Simulation summary

F1 In1 O3 Te1 (space group P21/c)
functional: r2SCAN+rVV10
energy of formation: -1.76 eV/atom

B2 O7 Si2 (space group C2)
functional: r2SCAN
density: 2.57 g/cm³
energy above competing phases: 14 meV/atom
cohesive energy: 6.57 eV/atom

Br4 Si2 Sn1 (space group P-3m1)
functional: HSE06
calculated least direct gap: 1.94 eV

Cl6 In3 Y1 (space group P21/c)
functional: r2SCAN+rVV10
net moment: 0.00 μB/atom

V3AsN (space group Cmcm)
functional: r2SCAN
net moment: 0.00 μB/atom

LuAgH2 (space group P4mm)
functional: r2SCAN
calculated least direct gap: 0.41 eV

Co1 O3 Rb2 (space group Cmcm)
functional: r2SCAN
net moment: 0.00 μB/atom

C1 Nb1 Ti1 (space group P3m1)
functional: r2SCAN+rVV10
volume: 13.5 Å³/atom